{"compound": "diamond-cubic Ge", "space_group": "Fd-3m", "system": "S on Ge's site, charge +2, no free-carrier scattering, 1e20 defects/cm³", "method": "PBEsol (partly with r²SCAN force constants) + T-matrix and Boltzmann transport", "remark": "the same calculation in r2SCAN missed its lab check on dopants that give free carriers; from a small supercell, whose images affect the defect strongly; the host's gap nearly or wholly closes in this functional; the force constants are rough; sensitive to a small gap between the defect's levels", "average inverse relaxation time for phonon-defect scattering at 0.5 THz (mass term only) [ns⁻¹]": 0.0043, "average inverse relaxation time for phonon-defect scattering at 1 THz (mass term only) [ns⁻¹]": 0.074, "average inverse relaxation time for phonon-defect scattering at 1.5 THz (mass term only) [ns⁻¹]": 0.54, "average inverse relaxation time for phonon-defect scattering at 2 THz (mass term only) [ns⁻¹]": 3.6, "average inverse relaxation time for phonon-defect scattering at 3 THz (mass term only) [ns⁻¹]": 16, "average inverse relaxation time for phonon-defect scattering at 4 THz (mass term only) [ns⁻¹]": 3.3}